According to r2SCAN+rVV10, the band of the antisymmetric Ru-C stretch of C bonded to O and Ru (one mode per cell) at the reacting site after the step O-Ru(C5H5)(CO)2* + H2O → O-Ru(OH)(CO)2* + CpH (earlier: RuCpEt(CO)2 binds at O-H and loses Et as C2H6) on α-cristobalite SiO2(101) with a single-silanol density of 4.9 nm⁻² (supercell cross-section 1.6 nm²) (remark: such values missed their lab check in r2SCAN+rVV10; the product may have lower forms; less sure, as it couples to atoms that were held) has a ν̃_harm of 537 cm-1 and a harmonic freq. (deuterated, H → D) of 535 cm-1. According to PBEsol, C on S's site next to Re on Mo's site in 2H-MoS2 (P63/mmc) (2H polytype, at the measured lattice, charge +1, Cs symmetry, local vibrational mode: the 2nd highest of 3, mainly a stretch of Re-C) has a ν_harm of 622 cm-1. At the rev-vdW-DF2 level, the band of the O-H stretch of hydrogen-bonded OH bonded to two Hf (the higher in wavenumber of 2 such; one mode per cell) at the reacting site after the step O-H* + (O)2HfCl2* → (O)3HfCl* + HCl (earlier: HfCl4 binds at O-H and loses Cl as HCl, then the grafted group loses Cl as HCl to another O-H; one surface proton had also moved) on hydroxylated monoclinic HfO2(001), with 7.6 bridging OH per nm² (1.1 nm² cell) (remark: such values missed their lab check in r2SCAN+rVV10; the product may have lower forms) shows a ν̃_harm of 3323 cm-1. At the PBEsol level, the band of the antisymmetric La-F stretch of F bonded to three La (mixed with the antisymmetric La-F stretch of F bonded to four La; La-F stretch of F bonded to three La; 4 modes per cell) on fluorinated hexagonal La2O3(0001), with 15.0 F per nm² (1.2 nm² cell) (remark: such values missed their lab check in r2SCAN+rVV10; one of several forms of this termination; less sure, as it couples to atoms that were held) shows an intensity-weighted harmonic frequency ΣI_iω_i/ΣI_i of 311 cm-1. At the PBEsol level, the band of the scissor of NH2 bonded to Si (mixed with the scissor of NH2 bonded to Hf and Si; 3 modes per cell) at the reacting site after the step N-H* + HfCl4 → N-HfCl3* + HCl on amorphous Si3N4 surface terminated with 4.3 NH2 and 4.3 NH groups per nm² (supercell cross-section 1.2 nm²) (remark: such values missed their lab check in r2SCAN+rVV10; one small patch, and a learned potential made the glass; the product may have lower forms) shows an intensity-weighted harmonic frequency ΣI_iω_i/ΣI_i of 1461 cm-1. At the HSE06 at r2SCAN's lattice level, a H–B defect pair (H(i)–B(In)) in zinc blende InP (F-43m) (charge -1, C3v symmetry, local vibrational mode: the 2nd highest of 7 found about its light atoms, a bend or wag of H across its bond to B, 2-fold degenerate) (remark: the defect has a further local mode, which wasn't calculated) shows an ω_harm (64-site cell, 1 k-point) of 981 cm-1. At the HSE06 at r2SCAN's lattice level, P on N's site next to a vacancy of N in wurtzite GaN (P63mc) (charge +1, C1 symmetry, local vibrational mode: the 2nd highest of 3, in a phonon gap) (remark: its lab check passed, but had no case like this) shows a ν_harm of 476 cm-1. At the r2SCAN+rVV10 level, the band of the antisymmetric Pt-O stretch of O bonded to three Pt (2 modes per cell) at the reacting site after the step MoO2Cl2 → MoOCl2* + O* on clean Pt(111) (supercell cross-section 1.1 nm²) (remark: such values missed their lab check in r2SCAN+rVV10; the product may have lower forms) shows an intensity-weighted harmonic frequency ΣI_iω_i/ΣI_i of 405 cm-1. According to PBEsol, the band of the Ru-O stretch of O bonded to C and Ru (one mode per cell) at the reacting site after the step CoCp(CO)2 → Co(C5H5)(CO)* + CO* on clean Ru(0001) (supercell cross-section 1.0 nm²) (remark: such values missed their lab check in r2SCAN+rVV10; the product may have lower forms) has a ν̃_harm of 338 cm-1. At the r2SCAN+rVV10 level, the band of the bend of CH bonded to C and Si (the higher in wavenumber of 2 such; one mode per cell) at the reacting site after the step C2H2(g) → C2H2* (at the two atoms of one dimer (bare Si and bare Si)) on Si(001)-(2×1) surface terminated with hydrogen except at the reaction site (supercell cross-section 2.4 nm²) (remark: the product may have lower forms) shows a ν̃_harm of 1253 cm-1 and a harmonic freq. (deuterated, H → D) of 1035 cm-1. According to r2SCAN+rVV10, the band of the symmetric Si-H stretch of SiH3 bonded to Ge (one mode per cell) at the reacting site after the step SiH4(g) → SiH3* + H* (at the two atoms of one dimer (bare Ge and bare Ge)) on Ge(001)-(2×1) surface terminated with chlorine except at the reaction site (supercell cross-section 2.6 nm²) (remark: the product may have lower forms) has a ν̃_harm of 2224 cm-1, an anharmonic vibrational frequency in the Morse approximation of 2147 cm-1 and a harmonic freq. (deuterated, H → D) of 1581 cm-1. At the r²SCAN level, O on Se's site next to interstitial H in 2H-WSe2 (P63/mmc) (2H polytype, at the measured lattice, charge +1, C3v symmetry, local vibrational mode: the highest of 4, mainly a stretch of O-H) shows a ν_harm of 3624 cm-1, a harmonic vibrational frequency of the deuterated defect (H → D) of 2639 cm-1 and a harmonic LVM frequency with the defect's ¹⁶O replaced by ¹⁸O of 3612 cm-1. According to rev-vdW-DF2, the band of the symmetric C-H stretch of CH3 bonded to N (6 modes per cell) at the reacting site after the step O-H* + Hf(NMe2)4 → O-Hf(NMe2)3* + HNMe2 on Si0.5Ge0.5(100), with OH on each dimer's Si and H on its Ge, on alternate sides of the row (supercell cross-section 1.2 nm²) (remark: one random arrangement of the alloy; the product may have lower forms) has an intensity-weighted harmonic frequency ΣI_iω_i/ΣI_i of 2845 cm-1. At the r²SCAN level, Be on Ga's site next to Sn on Ga's site in zinc-blende GaAs (F-43m) (charge 0, Cs symmetry, local vibrational mode: the 3rd highest of 3) shows a ν_harm of 458 cm-1 and an ω_harm (64-site cell, 1 k-point) of 448 cm-1. According to PBEsol, the band of the bend of OH bonded to Al and In (mixed with the bend of OH bonded to Ga and In; the higher in wavenumber of 2 such; one mode per cell) at the reacting site after the step O-H* + O-AlCl2* → (O)2AlCl* + HCl (earlier: AlCl3 monomer binds at O-H and loses Cl as HCl) on amorphous InGaZnO4 with 6.9 OH per nm² (1.2 nm² cell) (remark: such values missed their lab check in r2SCAN+rVV10; one small patch, and a learned potential made the glass; other bonds also changed, which the equation doesn't show; the product may have lower forms) has a ν̃_harm of 725 cm-1. According to PBEsol at r2SCAN's lattice, a Mg–Al defect pair (Mg(Zn)–Al(Zn)) in wurtzite ZnO (P6_3mc) (charge +1, Cs symmetry, local vibrational mode: the 3rd highest of 9) (remark: its lab check passed, but had no case like this) has a ν_harm of 661 cm-1. At the PBEsol level, the band of the bend of CH bonded to two C, Ir and Pt (mixed with the rock of CH2 bonded to C and Ir; the 5th highest in wavenumber of 5 such; 3 modes per cell) at the reacting site after the step Pt(MeCp)Me3 → C9H15Pt* + H* (Pt(MeCp)Me3 dissociates at a C-H bond of the ring's methyl) on clean Ir(111) (supercell cross-section 1.0 nm²) (remark: such values missed their lab check in r2SCAN+rVV10; the product may have lower forms) shows an intensity-weighted harmonic frequency ΣI_iω_i/ΣI_i of 763 cm-1. At the PBEsol level, the band of the symmetric C-H stretch of CH3 bonded to Al (one mode per cell) at the reacting site after the step AlHMe2 → AlMe2* + H* on bare Mo(110) (1.1 nm² cell) (remark: such values missed their lab check in r2SCAN+rVV10; the product may have lower forms) shows a ν̃_harm of 2943 cm-1. At the RPBE at r2SCAN's lattice level, a H–Si defect pair (H(i)–Si(Y)) in C-type Y2O3 (charge +2, C1 symmetry, local vibrational mode: the 3rd highest of 7, a bend or wag of H across its bond to O) shows a ν_harm of 897 cm-1. At the rev-vdW-DF2 level, the band of the symmetric Rh-N stretch of NH bonded to N and two Rh (mixed with the skeletal bend at NH bonded to N and two Rh; skeletal bend at Rh bonded to N and 9 Rh; one mode per cell) at the reacting site after the step N2H4 → NHNH2* + H* (N2H4 dissociates at a bond to H) on clean Rh(111) (supercell cross-section 1.0 nm²) (remark: such values missed their lab check in r2SCAN+rVV10; the product may have lower forms) shows a ν̃_harm of 490 cm-1. According to rev-vdW-DF2, the band of the skeletal bend at CH bonded to two C and Ru (mixed with the antisymmetric Ru-C stretch of CH bonded to two C and Ru; the lower in wavenumber of 2 such; 2 modes per cell) at the reacting site after the step RuCp2 → Ru(C5H5)* + C5H5* on clean Al(111) (supercell cross-section 1.1 nm²) (remark: such values missed their lab check in r2SCAN+rVV10; the product may have lower forms) has an intensity-weighted harmonic frequency ΣI_iω_i/ΣI_i of 561 cm-1.